zincblende gallium arsenide [F-43m], arsenic–vacancy complex (AsGa–VGa), charge 0, spin 1/2, about C1 symmetry, nucleus: As with 3 Ga at 2.42 to 2.45 Å, 3.66 Å from the atom with the most spin / hybrid DFT (HSE06) (remark: probably depends on the cell's size; the isotropic part lacks core polarization; in a test radical the isotropic part was over 25% off the all-electron value) / arsenic-75 hyperfine tensor eigenvalue with the smallest absolute value: 62.7 MHz / arsenic-75 hyperfine tensor eigenvalue with the middle absolute value: 63.7 MHz / largest-magnitude principal value of the ⁷⁵As hyperfine tensor: 102 MHz